First-principles data

With DFT-PBEsol, we obtain for Ge3N2P2 [P21/m, monoclinic] a lowest optical-branch frequency at the BZ center (negative for an imaginary mode) of 48.62 cm-1.
Calculations on TiTaRuCu [F-43m, cubic] with DFT-r2SCAN yield a lowest optical-branch frequency at the BZ center (negative for an imaginary mode) of 128.2 cm-1.